Calculated properties

Compound  Symmetry  Case  experimental value  Theory  Remark  Result
beta-SnSe  -  N substitutional on Se  -  r2SCAN+rVV10 with HSE06 band edges  By its imaginary polar vibration the perfect crystal would distort at 0 K, and these numbers are for the undistorted form  transition level ε(0/-) measured from the VBM 0.00 eV; transition level ε(0/-) measured down from the CBM 0.48 eV
Rb2Gd4Cu4S9  C2/m  (100) surface, ending in half a plane of S over Rb, from the bulk band edges  -  HSE  -  IP 4.58 eV
BaFeTeO6  P312  -  -  r2SCAN+U  -  magnetic polarization J 0.35 T
Cu2HgSnSeS3  Cm  Al on Sn's site, in the growth that favours it most  -  r2SCAN with HSE06 band edges  -  defect formation energy of the 0 charge state for EF at the valence band edge 0.91 eV; defect formation energy of the -1 charge state for EF at the valence band edge 0.96 eV
FexNi1−xB (x = 0.233)  Cmcm  random mixed crystal  -  r²SCAN  -  V/N 7.9 Å³ per atom
ZnO  P63mc  (11-20) surface, ending in ZnO over ZnO, from the bulk band edges  ZnO (zincite, P63mc): ionisation energy = 7.8 eV (film, nanostructure, nanocrystalline coating, surface not cleaned in vacuum, XPS valence band edge)  HSE  -  IP 6.94 eV
Y2ZnS4  Pnma  Mg substitutional on Y, 4a site at (0, 0, 0)  -  r2SCAN with HSE06 band edges  -  transition level ε(3+/0) measured from the VBM 0.33 eV; transition level ε(3+/0) measured down from the CBM 3.06 eV; transition level ε(0/-) measured from the VBM 0.47 eV; transition level ε(0/-) measured down from the CBM 2.91 eV
Hf2ON2  P1  missing Hf atom, 1a site, fractional coordinates 0.3, 0.04, 0.75, growth limit where the defect forms most readily  -  r2SCAN with HSE06 band edges  further charges may be stable  defect formation energy of the +2 charge state for EF at the valence band edge 4.47 eV; defect formation energy of the +1 charge state for EF at the valence band edge 5.88 eV; defect formation energy of the 0 charge state for EF at the valence band edge 7.99 eV; defect formation energy of the -2 charge state for EF at the valence band edge 10.36 eV; defect formation energy of the -4 charge state for EF at the valence band edge 12.38 eV